First-principles data

crystal, symmetry, system, functional, remark, result
MgSc₂N, P6₃/mmc, -, PET-OMat-S (machine-learned potential), without LO-TO splitting, top zone-centre optical mode 464 cm^-1
Sc₃Cu₂Al, P4/mmm, -, PET-OMat-S (machine-learned potential), -, B0 83 GPa
Cd2Hg2STe3, Pmm2, "neutral Te vacancy (site 2 of 3), 32-atom cell, from the pure elements", MACE-MPA-0 (machine-learned potential), -, ΔEf 1.74 eV
cubic Hf₃N₄, I4̄3d, "Cr_Hf center, on 1 of 12 sublattice sites", HSE06, -, calculated occupied-unoccupied gap 0.807 eV; net spin magnetic moment per cell 2 μ_B; maximum spin magnetic moment on a single atom 2.143 μ_B
InTe, Fm-3m, "Ca substituting for In, 1 in 16", MS-B86bl, -, density of states within about 0.4 eV of the Fermi energy 0.430 states/eV per atom
ZnTa₂N₄, Fd3̄m, "V_Ta[0] center, vs. pure elements, 28 atoms/cell", r²SCAN+D3(BJ), -, ΔEf 11.87 eV
Zr₃TiWSi₃, P6̄c2, "Sc_Ti center, on 1 of 4 sublattice sites", PBEsol, -, density of states within about 0.4 eV of the Fermi energy 0.605 states/eV per atom
V2NiAu, P4/mmm, -, SG4, -, density of states within about 0.4 eV of the Fermi energy 1.060 states/eV per atom
HfTa₅Mn₆, Cmmm, -, PBEsol, -, volume per atom 14.0 Å³/atom
RbKSn2Bi2, P3m1, "neutral Rb-on-K antisite, 24-atom cell", r2SCAN, -, mean radial displacement of the defect's first coordination shell (positive outward) 0.037 Å; maximum host-atom displacement Δr_max 0.088 Å
RhPt3, R-3m, "(11-20) surface, 8.2 Å film", mBEEF, -, workfunction 5.36 eV
Pd2TeSe6, P-31m, -, r2SCAN, -, a-axis lattice constant 6.637 Å; cell parameter along the c axis 5.178 Å
SrMgAgAl₂, Imm2, "V_Sr[0] center, vs. pure elements, 25 atoms/cell", HSE06, doubtful: it includes the strain energy of another functional's geometry, ΔEf 3.17 eV
HfZr₇N₈, P6̄m2, -, LDA (VWN), -, density of states within about 0.4 eV of the Fermi energy 0.276 states/eV per atom
CoSn₂, I4/mcm, "Ta_Sn center, on 1 of 16 sublattice sites", LDA, doubtful: it includes the strain energy of another functional's geometry, energy of substitution 0.51 eV
Pd₄Au₄Ag(100) surface, I4/mmm, 8.4 Å slab, r2SCAN, -, density of states within about 0.2 eV of the Fermi energy 0.794 states/eV per atom